3C-SiC:N (F-43m, 1.56% of C sites, [N] = 7.6×10²⁰ cm⁻³) (periodic dopants in charge state q = 0, undoped lattice parameters from r2SCAN, w/o SOC) was studied in TASK on r2SCAN geometries (remark: the same calculation in HSE06 missed its lab check), where its Fermi energy measured from the top of the valence band equals 2.407 eV, its optical effective mass of the conduction electrons equals 0.321 m_0 and its bare plasma frequency ωp equals 1.80 eV.